At the HSE06 level, the (101) surface of Ta4GeSi (P4/mcc) (3.9 Å film) shows a density of states within about 0.2 eV of the Fermi energy of 0.574 states/eV per atom.
At the r2SCAN+rVV10 level, the point defect Fe_Cu in TaNb4Cu4Si4 (I4/m) (1 in 8) (remark: doubtful: it includes the strain energy of another functional's geometry) shows a ΔE_sub of 0.46 eV.
At the r²SCAN level, the point defect Sn_Al (next to 8 Al and 6 Cr) in CrAl2 (Cmcm) (1 in 32) shows a density of states within about 0.4 eV of the Fermi energy of 0.336 states/eV per atom, a spin polarization around the Fermi energy of -2.25 %, a total spin magnetic moment of the cell of 0.402 μB and a largest atomic spin magnetic moment of 2.417 μB.
According to HSE06, Ru substituting for V in rutile VO2 (P42/mnm) (25% Ru) (remark: doubtful) has a total spin magnetic moment of the cell of 1 μB and a largest atomic spin magnetic moment of 1.499 μB.
According to r²SCAN, the Sc3Se2S2 (110) surface (C2/m) (3.5 Å film) has a γ_surf of 0.82 J/m².
According to r²SCAN, the point defect F_i^{×} in BaCuAs (P63/mmc) (24-atom cell) has a greatest distance moved by any host atom of 0.355 angstrom.
According to HSE06, Sb substituting for Te (site 2 of 2) in Cd5STe4 (Cm) (1 in 12) has a calculated largest energy gap near the Fermi level of 1.088 eV and a calculated electronic gap between occupied and empty levels of 0.000 eV.
At the PBEsol level, Cd4S3Te (Cm) shows a CBM effective mass of 0.08 m0.
At the HSE06 level, the Co2Cu2Al (001) surface (I4/mmm) (7.1 Å film) shows a calculated energy band gap of 0.00 eV.
At the r²SCAN level, a sheet of SnTeS4 shows an ionization potential of 6.15 eV.
According to AM05, a neutral Nb vacancy (next to 3 Nb and 5 Ru) in Nb2Ru (P-3m1) (54-atom cell) has a density of states within about 0.4 eV of the Fermi energy of 0.654 states/eV per atom.
According to mBEEF, the (11-20) surface of AgCu2 (P3112) (8.4 Å film) has an electron work function of 4.39 eV.
At the PBEsol level, the RuPdAs (110) surface (F-43m) (12.1 Å film) shows a density of states within about 0.2 eV of the Fermi energy of 0.674 states/eV per atom.
At the PET-OMat-S (machine-learned potential) level, the IrPdCuGa (110) surface (F-43m) (6.3 Å film) shows a γ_surf of 1.55 J/m².
According to PET-OMat-S (machine-learned potential), Nb5Mo4Al (P4/mmm) has an enthalpy of formation of -0.12 eV/atom.
According to SevenNet-l3i5 (machine-learned potential), MgCd7Ga (Fmm2) has a largest normal-mode wavenumber at the simulation cell's Brillouin-zone center of 154.1 cm-1 and a mixing enthalpy with respect to I4/mmm MgCd8 and I4/mmm MgGa8 of 12.91 meV per atom.